DFT results

Sc2InAl3Cd3O12 (Cm, monoclinic) | HSEsol | calculated band gap 3.27 eV
Ba2Zn3As2O2 (I4/mmm, tetragonal) | GGA-PBEsol | calculated band gap 0.21 eV